DFT results

Task: estimate the r2SCAN with the gap of G0W0@r2SCAN, with independent particles result for AuBiO₂ (#11) (gap: G0W0, wavelength: 248, period: 100, width: 30, height: 150).
Answer: index of refraction of the film at 248 nm 2.93 and film extinction coefficient at 248 nm 1.42

Q: What does r²SCAN give for Ga₂BeO₄ (#62)?
A: The formation energy per atom is -2.33 eV per atom.

Q: What does r2SCAN+rVV10 give for the copper ditelluride (01-11) surface (#164)?
A: The work function is 4.73 eV.

When BeO (P63mc) is measured, the linear thermal expansion coefficient is 7.5 10⁻⁶/K (100% pure).
Task: estimate the r²SCAN result for zinc-blende beryllia.
Answer: mean linear thermal expansion coefficient at 300 K within the full quasi-harmonic approximation (r2SCAN) 4.8 ×10⁻⁶ K⁻¹ and fraction of the positive contribution to thermal expansion canceled by modes with negative Grüneisen parameters at 300 K (r2SCAN) 0.00 %

Task: estimate the PBEsol, Reuss's bound at 300 K result for ScSbO₄ (#119).
Answer: PBEsol Reuss bulk modulus KR at 300 K 148.7 GPa

Task: estimate the Meep, on PBEsol result for Re₄W₂CN (#187) (gap: HSE06, wavelength: 365, period: 100, width: 30, height: 150).
Answer: WGP extinction ratio at 365 nm 53.3 dB and transmittance of the wire-grid polariser at a wavelength of 365 nm 57 %

Task: estimate the r²SCAN result for Nb2MoSe (P4mm).
Answer: shear modulus 42 GPa and modulus of elasticity in tension 105 GPa

Q: What does Boltzmann equation in PET-MAD, on a structure that the potential relaxed and DFT didn't give for KBC5 (Amm2) (temperature: 300)?
A: The mean lattice thermal conductivity κL at 300 K (BTE, machine learning potential) is 68.10 W/(m K), the κL along the highest-κL direction (BTE, MLIP, 300 K) is 102.73 W/(m K), the lattice contribution to the thermal conductivity at 300 K, minimized over direction (Boltzmann equation, ML interatomic potential) is 6.32 W/(m K), the ratio of κL along the most conductive direction to that along the least conductive at 300 K (Boltzmann transport, ML interatomic potential) is 16.25, the mean phonon thermal conductivity κph at 300 K for isotopically pure material (Boltzmann transport, machine-learned force field) is 75.33 W/(m K) and the average phonon linewidth as a percentage of frequency at 300 K from a BTE calculation with a machine learning potential (MLP) is 1.03 %.

Q: What does HSE give for Zn₃Cs₂Se₄ (#72)?
A: The computed Eg is 3.21 eV.

Task: estimate the r2SCAN+U result for Li6NiV2O6F3 (P-31m).
Answer: shear modulus 70 GPa and modulus of elasticity in tension 174 GPa

Q: What does r2SCAN+rVV10 give for Ag3Au2 (I4/mmm)?
A: The shear modulus is 32 GPa and the modulus of elasticity in tension is 89 GPa.

Q: What does r2SCAN+rVV10 give for the Ru₃Ti₃AsP₂ (100) surface (#62)?
A: The work function is 4.13 eV.

Q: What does r2SCAN+rVV10 give for the Bi₄In₄YLa₃Sb₄ (102) surface (#6)?
A: The surface energy σ is 0.80 J/m2.

Task: estimate the HSE result for Ca4SnO6 (R-3c).
Answer: volume per atom 13.5 A^3/atom

Q: What does phonons alone in r2SCAN, at 300 K give for Tc₂MoTi (#225)?
A: The electron λ_mfp (300 K, r2SCAN) is 21.9 nm.

Q: What does r²SCAN give for hafnium pyrophosphate (#14)?
A: The B0 is 34 GPa.

Task: estimate the HSE result for Bi₂SnMg₄Ca (#38).
Answer: computed Eg^dir 0.54 eV, crystallographic density Dx 4.82 g cm⁻³ and formation energy ΔEcp relative to the most competing phases 62 meV/atom

Q: What does r2SCAN+U give for K2NiF5 (Pnma)?
A: The B0 is 46 GPa.

Task: estimate the r²SCAN result for Ti₃Sc₂N₄ (#71).
Answer: formation energy per atom -1.83 eV per atom

Q: What does r²SCAN give for the (111) surface of NaSr6Mg23 (Fm-3m)?
A: The surface energy σ is 0.62 J/m2.

Q: What does r2SCAN+rVV10 give for KB₄N₄ (#187)?
A: The optical transmission window width above the lowest-energy plasmon is 3.48 eV, the width of the hyperbolic energy window is 0.78 eV, the C* is 11, the CIE L* is 47, the CIELAB a* is 2 and the CIELAB yellow-blue coordinate b* is 11.

Task: estimate the r2SCAN, static, by perturbation theory result for HgAgAsF₆ (#149).
Answer: static Kurtz–Perry effective NLO coefficient dKP 23.80 pm/V and static SHG d_max (parallel polarizations) 34.49 pm/V

Q: What does HSE give for Ni₃ZnO₄ (#221)?
A: The frequency of the most intense IR-active phonon with the HSE06 hybrid functional is 354 1/cm, the HSE06 integrated intensity of the strongest infrared band is 4472 km/mol per formula unit, the ΣI_IR/V (all modes, HSE06) is 62.71 km/mol per Å³, the relative contribution of the most intense peak to the total infrared intensity at the HSE06 level is 96 % and the highest zone-centre vibrational wavenumber from HSE06, excluding the LO shift is 483 1/cm.

Q: What does r²SCAN give for Mg6Pd3Sn (Cmmm)?
A: The formation energy per atom is -0.47 eV per atom.